AuAg8 [I4/mmm], (110) slab, t_film = 6.1 Å; r2SCAN; mean nearest-neighbor separation: 2.866 angstrom; height difference between the highest and lowest nuclei in the film: 4.016 angstrom; shortest interatomic contact: 2.864 angstrom
TlHfS2Cl [P21/m]; LDA (remark: doubtful: it includes the strain energy of another functional's geometry); formation energy: -1.40 eV/atom
orthorhombic InVO4, point defect Pd(V), site fraction 1/6; mBEEF; total spin magnetic moment of the cell: 0.999 Bohr magnetons; largest atomic spin magnetic moment: 0.377 Bohr magnetons
Sn2Ge3Se2Te3 [R3m]; SCAN (remark: doubtful: it includes the strain energy of another functional's geometry); formation energy: -0.15 eV/atom
SrPdAs [P63/mmc]; OFR2; DOS within ~0.2 eV of EF: 0.686 states/eV per atom
Ca4PdAu2Ag [R-3m], (11-20) slab, t_film = 7.6 Å; HSE06; E_vac − EF: 2.92 eV
Ga2In4AsSb5 [Pmm2]; BEEF-vdW (remark: doubtful: it includes the strain energy of another functional's geometry); formation energy: -0.12 eV/atom
ceria (CeO2), point defect Pr(Ce), site fraction 1/16; PBEsol; total spin magnetic moment of the cell: 1 Bohr magnetons; largest atomic spin magnetic moment: 1.055 Bohr magnetons
K2TlBr3 [Immm], (010) slab, t_film = 6.5 Å; HSE06; calculated bandgap energy: 4.93 eV
Ta2Mo2SSe6I [Cm], mid pair; r2SCAN (remark: doubtful: it includes the strain energy of another functional's geometry); defect pairing energy (negative when pairing is favourable): 0.149 eV
Au5Ni4 [I4/mmm]; EAM (force field); single-crystal elastic constant C44: 58.52 GPa; ω_max(Γ) of the simulation cell: 179.9 cm-1; Poisson's ratio (Hill): 0.391; vL (polycrystal): 3.503 km/s; polycrystalline shear wave velocity: 1.485 km/s; Debye temperature from elastic wave velocities: 205.0 K
Li2SnF6 [P42/mnm], (001) slab, t_film = 4.6 Å; r2SCAN; ionization energy: 9.21 eV
Pb3SnSSe3 [Amm2], point defect Se(i)^{0}, 32 atoms per supercell, pure elements as reference; LDA (remark: doubtful: it includes the strain energy of another functional's geometry); energy of formation: 0.80 eV
Nb6WRh [I4/mmm]; EV93; calculated bandgap energy: 0.00 eV
PtAu3 [I4/mmm], (100) slab, t_film = 10.3 Å; HSE06 (remark: doubtful: it includes the strain energy of another functional's geometry); surface energy: 1.23 J m⁻²
Sc5CN4 [I4/m], (001) slab, t_film = 4.5 Å; r2SCAN; surface energy: 1.37 J m⁻²
VPd5 [Cmmm], (010) slab, t_film = 11.4 Å; r2SCAN+rVV10; E_vac − EF: 4.82 eV
Zr3CN [R3m], point defect V(N)^{0}, supercell size: 35 atoms; r2SCAN (remark: doubtful: the average over energy may be far from the value at the Fermi level itself, and can even change the other way); DOS within ~0.4 eV of EF: 0.517 states/eV per atom
Ca3RuFe2O9 [P-3m1]; PBEsol; cell volume per atom: 10.8 Å^3/atom
HfZr5VSb2 [Amm2]; r2SCAN; cell volume per atom: 21.7 Å^3/atom
Co8Al3Si5 [P1]; PBEsol; cell volume per atom: 11.0 Å^3/atom
MgPd9Zn2 [P4/mmm], point defect Hg(Zn), site fraction 1/8; HSE06 (remark: doubtful: it includes the strain energy of another functional's geometry); ΔE_sub: 0.72 eV
TaRuGe [P-6m2], neutral Ta vacancy, 36-atom cell; r2SCAN; mean radial displacement of the defect's first coordination shell (positive outward): -0.041 angstrom; largest displacement of a host atom: 0.133 angstrom
rhombohedral Ba2BiTaO6; PBEsol; a-axis length: 6.074 angstrom; lattice constant c: 14.58 angstrom
Ta6GaSb [Pm-3], point defect V(Ga)^{0}, supercell size: 32 atoms; HSEsol; DOS within ~0.4 eV of EF: 0.802 states/eV per atom
Sc3CrS6 [R-3]; PBEsol; formation energy: -1.63 eV/atom
Ti8Al [I4/mmm], point defect Ta(Ti) (next to 2 Al and 10 Ti), site fraction 1/24; WC (remark: doubtful: it includes the strain energy of another functional's geometry); ΔE_sub: 0.17 eV
PtAg4 [R-3m], point defect Cd(Ag) (next to 12 Ag), site fraction 1/28; PBEsol; ΔE_sub: -0.17 eV
ScPdNi2 [P4/mmm], neutral Pd vacancy, 32-atom cell, from the pure elements; AM05 (remark: doubtful: it includes the strain energy of another functional's geometry); energy of formation: 2.29 eV
Ta15GeCo8 [Imm2]; r2SCAN; a-axis length: 8.582 angstrom; cell length b: 9.907 angstrom; lattice constant c: 8.575 angstrom
CaRuGa2 [Pnma], (100) slab, t_film = 11.0 Å; PET-OMAD-S (machine-learned potential); surface energy: 1.33 J m⁻²
AuAlS2 [C2/c], (001) slab, t_film = 5.8 Å; HSE12s; calculated Eg (direct): 3.059 eV